Computed values

* an O vacancy with added F near the interface of Al2SiO5 on GaN(0001), 1.1 Å into the amorphous Al2SiO5 from interface 2, the N face, (000-1), of GaN against Al2SiO5: r²SCAN (remark: one site in one model; a lower structure may be missing; not checked against measurements) F binding energy, E<sub>F</sub> at the top of the GaN valence band, reference interstitial F 2.7 Å into amorphous Al<sub>2</sub>SiO<sub>5</sub>, positive when bound 1.85 eV, F binding energy (positive if bound) relative to interstitial F 2.7 Å into amorphous Al<sub>2</sub>SiO<sub>5</sub>, Fermi level at mid-gap of GaN 1.85 eV